Formula, Space group, System, Functional, Remark, Result
CuAl2, I4/mmm, -, LDA, "doubtful: differences from other cells or methods may come from unequal k-meshes, smearings or other settings", c11 173.4 GPa; c12 90.24 GPa; c13 63.54 GPa; c33 184.4 GPa; c44 -5.72 GPa
Au5 Cu1 In2, Pmm2, +1% biaxial strain in the (010) plane, PBEsol, "doubtful: the k-mesh, or the interpolation on it, may be too coarse", density of states N(E) averaged over approximately E_F ± 0.2 eV 0.308 states/eV per atom
Mn4 Se2 Te3 Zn1, I-4m2, -, PBEsol, -, density of states N(E) averaged over approximately E_F ± 0.2 eV 0.391 states/eV per atom; spin polarization ratio near the Fermi energy -42.67 %; largest local magnetic moment (spin contribution) 4.257 Bohr magnetons
Bi1 Cs1 S1 Se1, R3m, -0.8% biaxial strain in the (0001) plane, r2SCAN, -, E_strain 0.869 meV/atom; mean in-plane stress σ_∥ (positive = tensile) -0.543 GPa